Relaxed structures from a DFT study of the aqueous equilibrium [Co(C3H4N2)(H2O)5]³⁺ + C3H4N2 ⇌ [Co(C3H4N2)2(H2O)4]³⁺ + H2O; ligand, in any protonation state: imidazole

They can include metastable forms and fragments. Learned potentials proposed many of the starting structures.

A dissolved species (6 C, 1 Co, 16 H, 4 N and 4 O atoms, charge +3, singlet), relaxed in B3LYP-D4 in a continuum of water:
31
pbc="F F F"
Co -0.878 -0.216 -0.426
C 1.163 -0.811 3.045
C 0.528 -0.005 2.139
N 0.047 -0.809 1.121
C 0.385 -2.069 1.396
N 1.058 -2.094 2.555
H 1.673 -0.584 3.977
H 0.389 1.071 2.143
H 0.161 -2.945 0.793
C 1.729 2.807 -1.24
C 0.464 2.334 -1.014
N 0.552 0.966 -0.825
C 1.835 0.617 -0.925
N 2.563 1.713 -1.178
H 2.098 3.81 -1.438
H -0.481 2.867 -0.978
H 2.242 -0.384 -0.816
O -2.326 -1.49 -0.05
O -0.038 -1.591 -1.488
O -1.743 1.152 0.621
O -1.866 0.453 -1.989
H 0.111 -1.326 -2.415
H -2.457 -1.675 0.898
H -2.465 -0.193 -2.404
H -2.265 0.795 1.363
H 1.428 -2.936 2.995
H 3.575 1.723 -1.302
H -1.299 0.779 -2.711
H -3.204 -1.231 -0.386
H -0.605 -2.384 -1.528
H -2.373 1.655 0.071

A dissolved species (6 C, 1 Co, 16 H, 4 N and 4 O atoms, charge +3, singlet), relaxed in B3LYP-D4 in a continuum of water:
31
pbc="F F F"
Co 0.689 -0.462 -0.563
C -0.357 3.243 0.753
C 0.075 1.962 0.964
N 0.174 1.34 -0.268
C -0.194 2.216 -1.203
N -0.517 3.373 -0.609
H -0.563 4.057 1.443
H 0.314 1.453 1.892
H -0.231 2.04 -2.275
C -2.626 -1.277 1.654
C -2.005 -0.723 0.568
N -0.656 -1.023 0.652
C -0.46 -1.733 1.763
N -1.637 -1.902 2.382
H -3.666 -1.278 1.967
H -2.419 -0.139 -0.247
H 0.488 -2.122 2.123
O 2.029 0.136 -1.873
O 1.262 -2.328 -0.796
O 1.97 -0.327 0.872
O -0.562 -0.614 -2.024
H 2.621 0.388 0.743
H 1.66 -2.538 -1.66
H -0.919 -1.514 -2.135
H 2.451 0.984 -1.647
H -0.829 4.212 -1.099
H -1.768 -2.415 3.254
H 0.55 -2.981 -0.674
H 2.765 -0.483 -2.028
H -0.128 -0.396 -2.87
H 2.49 -1.149 0.943

A dissolved species (6 C, 1 Co, 16 H, 4 N and 4 O atoms, charge +3, singlet), relaxed in B3LYP-D4 in a continuum of water:
31
pbc="F F F"
Co 0.763 0.36 -0.534
C 0.001 -1.665 2.929
C -0.228 -1.419 1.602
N 0.621 -0.399 1.205
C 1.344 -0.034 2.264
N 0.985 -0.783 3.316
H -0.446 -2.378 3.617
H -0.927 -1.895 0.921
H 2.105 0.741 2.288
C -3.128 -0.382 -1.515
C -1.784 -0.54 -1.72
N -1.118 0.217 -0.771
C -2.032 0.814 -0.006
N -3.252 0.467 -0.439
H -3.989 -0.791 -2.036
H -1.261 -1.128 -2.468
H -1.838 1.47 0.836
O 0.516 2.132 0.191
O 2.697 0.564 -0.277
O 1.143 -1.381 -1.271
O 0.939 1.185 -2.308
H 1.387 -0.705 4.25
H -4.128 0.791 -0.028
H 1.283 2.469 0.691
H 0.363 2.78 -0.522
H 3.096 1.316 -0.752
H 3.191 -0.227 -0.557
H 0.626 -2.14 -0.947
H 1.095 -1.419 -2.244
H 0.216 1.02 -2.939
H 1.763 0.959 -2.777

A dissolved species (6 C, 1 Co, 16 H, 4 N and 4 O atoms, charge +3, singlet), relaxed in B3LYP-D4 in a continuum of water:
31
pbc="F F F"
Co 0.616 -0.12 0.775
C 1.303 -0.725 -3.193
C 1.383 -1.114 -1.883
N 0.821 -0.112 -1.11
C 0.405 0.855 -1.928
N 0.688 0.506 -3.19
H 1.628 -1.212 -4.109
H 1.801 -2.018 -1.453
H -0.091 1.777 -1.637
C -1.962 1.252 1.113
C -3.263 1.122 0.706
N -3.31 -0.015 -0.069
C -2.086 -0.557 -0.13
N -1.246 0.193 0.584
H -1.503 2.012 1.737
H -4.142 1.731 0.9
H -1.835 -1.458 -0.683
O 0.302 -2.025 0.746
O 0.432 -0.067 2.732
O 2.531 -0.504 0.987
O 0.945 1.779 0.817
H 0.474 1.072 -4.012
H -4.137 -0.394 -0.529
H 1.144 -2.513 0.814
H -0.246 -2.34 1.489
H 1.031 -0.668 3.212
H -0.461 -0.271 3.062
H 3.093 -0.164 0.268
H 2.923 -0.157 1.809
H 0.952 2.108 1.735
H 1.809 2.027 0.44

A dissolved species (6 C, 1 Co, 16 H, 4 N and 4 O atoms, charge +3, singlet), relaxed in B3LYP-D4 in a continuum of water:
31
pbc="F F F"
Co -0.24 0.297 -0.914
C 2.545 1.844 1.618
C 1.547 1.98 0.691
N 1.127 0.713 0.331
C 1.846 -0.172 1.021
N 2.711 0.49 1.803
H 3.141 2.581 2.149
H 1.114 2.88 0.264
H 1.76 -1.254 0.972
C -1.826 -1.937 2.1
C -1.353 -0.757 1.592
N -0.978 -0.981 0.28
C -1.211 -2.262 -0.003
N -1.726 -2.859 1.081
H -2.216 -2.194 3.081
H -1.257 0.214 2.066
H -1.023 -2.76 -0.951
O 0.878 -1.068 -1.691
O 0.45 1.574 -2.242
O -1.399 1.621 -0.114
O -1.591 -0.175 -2.256
H 3.38 0.048 2.433
H -1.998 -3.84 1.132
H 0.514 -1.378 -2.542
H 1.8 -0.806 -1.867
H 1.394 1.469 -2.456
H 0.329 2.522 -2.058
H -2.34 1.483 -0.323
H -1.214 2.554 -0.323
H -2.492 -0.333 -1.922
H -1.671 0.505 -2.949

A dissolved species (6 C, 1 Co, 16 H, 4 N and 4 O atoms, charge +3, singlet), relaxed in B3LYP-D4 in a continuum of water:
31
pbc="F F F"
Co 0.7 -0.499 -0.486
C -0.923 3.124 -1.388
C 0.137 2.261 -1.309
N -0.33 1.06 -0.805
C -1.638 1.187 -0.584
N -2.018 2.425 -0.931
H -0.99 4.154 -1.727
H 1.18 2.414 -1.573
H -2.304 0.426 -0.189
C -0.995 -0.457 3.218
C -0.274 0.132 2.215
N -0.178 -0.775 1.175
C -0.826 -1.883 1.532
N -1.326 -1.715 2.764
H -1.297 -0.095 4.197
H 0.17 1.121 2.166
H -0.94 -2.785 0.937
O 2.031 0.541 0.451
O 1.657 -0.346 -2.197
O 1.715 -2.158 -0.22
O -0.642 -1.558 -1.378
H 2.34 0.345 -2.27
H -0.309 -2.45 -1.591
H 2.485 -2.213 -0.815
H 2.607 1.114 -0.087
H -1.862 -2.416 3.275
H 2.052 -2.318 0.679
H 1.088 -0.234 -2.98
H -2.971 2.782 -0.861
H -0.97 -1.184 -2.217
H 2.631 0 0.996

A dissolved species (6 C, 1 Co, 16 H, 4 N and 4 O atoms, charge +3, singlet), relaxed in B3LYP-D4 in a continuum of water:
31
pbc="F F F"
Co -0.517 -0.832 0.133
C -0.958 3.156 -0.574
C -0.395 1.937 -0.84
N -0.939 1.017 0.04
C -1.807 1.659 0.822
N -1.834 2.953 0.47
H -0.812 4.131 -1.028
H 0.344 1.662 -1.586
H -2.402 1.223 1.62
C 3.401 -0.275 -0.842
C 2.162 -0.806 -1.083
N 1.33 -0.426 -0.045
C 2.039 0.321 0.8
N 3.294 0.425 0.339
H 4.332 -0.336 -1.399
H 1.821 -1.421 -1.909
H 1.675 0.785 1.712
O -0.696 -0.94 -1.783
O -2.418 -1.246 0.397
O -0.093 -2.745 0.261
O -0.343 -0.724 2.055
H -2.616 -2.166 0.65
H -1.491 -0.494 -2.13
H 0.136 -1.495 2.413
H 0.806 -3.001 -0.013
H 4.042 0.942 0.8
H -2.417 3.664 0.911
H -2.994 -1.047 -0.362
H -0.699 -3.339 -0.218
H -0.74 -1.857 -2.113
H -1.209 -0.727 2.504

A dissolved species (6 C, 1 Co, 16 H, 4 N and 4 O atoms, charge +3, quintet), relaxed in B3LYP-D4 in a continuum of water:
31
pbc="F F F"
Co -1.181 0.518 0.136
C 2.517 -0.032 -1.906
C 1.722 0.53 -0.895
N 0.407 0.489 -1.292
C 0.39 -0.075 -2.488
N 1.655 -0.397 -2.883
H 3.593 -0.174 -1.978
H 2.05 1.01 0.023
H -0.493 -0.283 -3.09
C 1.809 -1.061 2.834
C 0.643 -0.303 2.561
N 0.218 -0.582 1.32
C 1.082 -1.487 0.804
N 2.044 -1.779 1.716
H 2.442 -1.11 3.718
H 0.145 0.414 3.212
H 0.975 -2.012 -0.143
O -2.547 1.604 -1.091
O -2.001 -1.329 -0.543
O -2.674 0.534 1.652
O -0.51 2.357 0.956
H 1.903 -0.841 -3.769
H 2.804 -2.449 1.578
H -3.399 1.175 -1.273
H -2.206 1.881 -1.958
H -1.406 -1.954 -0.989
H -2.789 -1.267 -1.106
H -3.1 -0.322 1.819
H -3.401 1.166 1.529
H 0.393 2.656 0.76
H -1.084 3.122 0.787

A dissolved species (6 C, 1 Co, 16 H, 4 N and 4 O atoms, charge +3, quintet), relaxed in B3LYP-D4 in a continuum of water:
31
pbc="F F F"
Co -0.059 1.226 -0.135
C 2.923 -1.849 -0.71
C 2.437 -0.532 -0.907
N 1.41 -0.314 -0.07
C 1.236 -1.451 0.643
N 2.147 -2.38 0.259
H 3.733 -2.394 -1.191
H 2.793 0.211 -1.616
H 0.557 -1.588 1.481
C -1.984 -2.531 0.006
C -1.225 -1.544 -0.638
N -1.482 -0.332 -0.045
C -2.357 -0.56 0.924
N -2.679 -1.882 0.972
H -2.071 -3.601 -0.17
H -0.59 -1.651 -1.513
H -2.765 0.179 1.611
O -1.536 2.761 -0.262
O -0.045 1.436 1.98
O 1.48 2.715 -0.263
O -0.058 1.09 -2.263
H 2.286 2.528 0.246
H 0.701 1.503 -2.706
H 0.748 1.858 2.348
H -2.433 2.459 -0.479
H -3.334 -2.307 1.631
H 2.237 -3.317 0.657
H -0.799 1.906 2.372
H -1.634 3.311 0.532
H -0.845 1.444 -2.706
H 1.206 3.605 0.012

A dissolved species with 12 outer waters (6 C, 1 Co, 40 H, 4 N and 16 O atoms, charge +3, singlet), relaxed in B3LYP-D4 in a continuum of water:
67
pbc="F F F"
Co -1.08 -0.318 0.493
C -1.153 3.442 2.089
C -1.134 2.078 2.202
N -1.089 1.542 0.929
C -1.091 2.551 0.063
N -1.126 3.711 0.738
H -1.187 4.228 2.838
H -1.146 1.457 3.092
H -1.074 2.469 -1.018
C -4.508 -0.453 2.719
C -3.754 0.057 1.696
N -2.537 -0.596 1.695
C -2.545 -1.478 2.69
N -3.727 -1.413 3.325
H -5.512 -0.22 3.063
H -3.994 0.833 0.977
H -1.736 -2.15 2.961
O 0.372 -0.086 -0.787
O -1.099 -2.246 0.136
O 0.186 -0.634 1.903
O -2.371 0.024 -0.916
H 0.821 0.132 2.011
H -0.323 -2.55 -0.402
H -2.875 -0.798 -1.143
H 1.051 0.642 -0.606
H -1.133 4.635 0.309
H -3.993 -1.986 4.124
H -1.922 -2.512 -0.342
H 0.869 -0.93 -0.942
H -1.948 0.361 -1.756
H 0.787 -1.422 1.75
O 1.307 -2.571 -0.956
H 1.754 -2.712 -0.08
H 1.746 -3.121 -1.62
O -3.49 -2.424 -1.126
H -4.279 -2.578 -0.583
H -3.647 -2.893 -1.961
O 2.737 3.468 -4.767
H 3.254 2.668 -4.954
H 2.291 3.668 -5.605
O 2.26 -4.583 3.335
H 1.691 -4.483 4.115
H 1.993 -5.432 2.947
O 4.003 -0.555 1.701
H 4.738 -0.567 2.333
H 3.396 0.165 2.001
O 2.094 1.844 -0.533
H 1.784 2.403 -1.294
H 2.961 1.438 -0.781
O -0.927 1.014 -2.958
H -0.23 0.5 -2.506
H -1.011 0.639 -3.868
O 2.061 -2.492 1.575
H 2.133 -3.242 2.214
H 2.854 -1.917 1.702
O 0.99 3.176 -2.625
H 1.582 3.25 -3.409
H 0.303 2.526 -2.876
O 2.019 1.289 2.103
H 2.007 1.718 1.213
H 1.898 1.994 2.756
O 4.44 0.469 -0.85
H 4.37 -0.249 -1.497
H 4.374 0.029 0.03
O -1.211 0.089 -5.528
H -0.399 -0.284 -5.908
H -1.872 -0.614 -5.631
